Calculated properties

DFT (r2SCAN) run on PPt3Sr4 (Pmm2), Sr-site La (LaSr) (next to 4 P and 3 Pt), 1 out of 16 finished: a = 4.417 Å, b-axis lattice constant = 4.399 Å, unit-cell edge length c = 10.96 Å, average distance from the dopant site to its 7 nearest neighbors = 3.109 Å, volumetric strain based on volume per atom = -0.803 %